Computed values

Compound, Space group, Theory, Result
PtRhO2N, P21/c, r2SCAN, theoretical density 11.00 g/cc; formation energy ΔEcp relative to the most competing phases 307 meV per atom; cohesive energy (E_coh) 4.59 eV atom⁻¹
(111) LiZrGa2 surface, P4/mmm, r2SCAN+rVV10, surface energy 1.7 J m-2
Cu on framework Al in siliceous CHA zeolite with 3 Ge, -, the DFT code (rVV10), magnitude of the N2 adsorption energy 60.3 kJ/mol; magnitude of the CO2 adsorption energy 41.6 kJ/mol; theoretical density 1.85 g/cc; maximum diameter of a sphere that can diffuse through 3.1 Å
cubic CsHgCl3, Pm-3m, r2SCAN+rVV10, theoretical density 4.96 g/cc; formation energy ΔEcp relative to the most competing phases 7 meV per atom; cohesive energy (E_coh) 2.59 eV atom⁻¹
Ba5Nb2O10, C2221, HSE06, calculated band gap 4.3 eV
Tl2CO3, C2/m, HSE06, calculated band gap 3.6 eV
HgSb2O6, P-31m, HSE06, calculated minimum direct band gap 2.97 eV
RbBiF4, P21/m, r2SCAN, total magnetic moment per atom 0.0 μB per atom